Calculated properties

1. Zn2Ag8Sc [C2/m], (110) facet, 11.9 Å thick film: HSEsol work function 4.10 eV
2. RuLa2Si [R3m], (11-20) facet, 8.4 Å thick film: optB88-vdW work function 3.33 eV
3. AlCuPt4Co2 [Cm], (010) facet, 6.8 Å thick film: HSE06 hybrid DFT work function 4.61 eV
4. PdRa2O3 [Immm], (100) facet, 7.9 Å thick film: DFT (PBEsol) work function 1.96 eV
5. NiCo2 [I4_1/amd], (001) facet, 5.2 Å thick film: DFT (PBEsol) work function 4.83 eV
6. PtMo2Ti3 [Cmmm], (010) facet, 6.6 Å thick film: r2SCAN+SOC work function 4.36 eV
7. VCr5 [Cmmm], (100) surface, 12.0 Å film: TM work function 4.90 eV
8. InPt2Sc [P4/mmm], (110) facet, 17.0 Å thick film: r2SCAN meta-GGA work function 4.29 eV
9. Al3Yb, film with its surfaces parallel to the (311) planes, ≈8 Å thick, Al → Ga substitution at the outermost Al sites: HSE06 hybrid DFT work function 3.40 eV
10. Mg4Y3Cu2, (001) film, about 8 Å thick (on the ordered crystal's own axes): WC work function 2.41 eV
11. PdYMg, film with its surfaces parallel to the (001) planes, approximately 13 Å thick, indexed in the unit cell of the ordered structure: r2SCAN meta-GGA work function 3.12 eV
12. ScPt, (110) film, about 14 Å thick, with Ni for the outermost Pt: r2SCAN meta-GGA work function 3.48 eV
13. PtCoW2 [I4/mmm], (100) facet, 3.8 Å thick film: HSE06 hybrid DFT work function 4.76 eV
14. AlAu2Hf [P6_3/mmc], (10-10) facet, 11.4 Å thick film: WC work function 4.18 eV
15. ThC, (001) film, about 8 Å thick, with Y for the outermost Th: HSE06 hybrid DFT work function 2.28 eV
16. TiYF6 [Fm-3m], (001) facet, 12.4 Å thick film: r2SCAN meta-GGA (remark: doubtful: the run may have ended in a false, metastable or unconverged electronic or spin state) work function 4.19 eV
17. Al4Ni4CoTi [Cm], (010) facet, 4.1 Å thick film: mBEEF work function 4.86 eV
18. AlIrTaLi [F-43m], (110) facet, 6.5 Å thick film: EV93 work function 3.42 eV
19. ThCr2Si2-type HoFe2Si2 [I4/mmm], (100) surface, 3.9 Å film: v2-sregTM work function 4.23 eV
20. Sn3Ag8 [C2/m], (100) facet, 4.5 Å thick film: HISS work function 4.27 eV
21. AlPt5 [P-62m], (10-10) facet, 4.1 Å thick film: HSE06 hybrid DFT work function 5.28 eV
22. Mo6W3NbTa2 [Immm], (001) facet, 13.4 Å thick film: r2SCAN meta-GGA work function 4.58 eV
23. MoCo2, (001) film, about 8 Å thick ({0001} on the underlying hexagonal axes), with Al for the outermost Co: HSE06 hybrid DFT (remark: doubtful) work function 4.55 eV
24. Y4LaSe5 [R-3m], (11-20) facet, 4.0 Å thick film: HSE06 hybrid DFT work function 2.88 eV
25. Zn4CuHf5 [P4/mmm], (110) facet, 9.2 Å thick film: DFT-LDA work function 3.89 eV
26. ordered Ta0.5Nb0.5W [P4/mmm], (110) facet, 9.1 Å thick film: r2SCAN+SOC work function 4.78 eV
27. CuPt2, film with its surfaces parallel to the (001) planes, ≈11 Å thick, Pt → Pd substitution at the outermost Pt sites: vdW-DF3-opt1 work function 5.42 eV
28. GaSb, film with its surfaces parallel to the (100) planes, ≈14 Å thick, Sb → P substitution at the outermost Sb sites: vdW-DF3-opt1 (remark: doubtful) work function 4.62 eV
29. Ruddlesden-Popper Fe2Sr3O6 [I4/mmm], (101) facet, 7.5 Å thick film: DFT (PBEsol) (remark: not the ground state) work function 3.55 eV
30. MoP [I4_1md], (110) facet, 7.9 Å thick film: DFT-LDA work function 4.71 eV
31. AgPt4 [R-3m], (10-11) facet, 9.5 Å thick film: r2SCAN meta-GGA work function 5.31 eV
32. Ga2LaSr [P2_1/m], (010) facet, 10.8 Å thick film: HSE12s work function 2.95 eV